DFT (PBEsol) predicts that the zinc silver selenide Zn$_{8}$AgSe$_{9}$ (R3m, #160) (far configuration) has a theoretical largest energy gap near the Fermi level of 1.060 eV and a theoretical energy separation between the highest filled and lowest empty states of 0.000 eV. r2SCAN+D3(BJ) gives a Cd dopant on a Ga site (site 2 of 3) in In$_{2}$Ga$_{3}$P$_{3}$As$_{2}$ (Cm, #8) (1/9 substitution) a theoretical largest energy gap near the Fermi level of 0.720 eV and a theoretical energy separation between the highest filled and lowest empty states of 0.000 eV.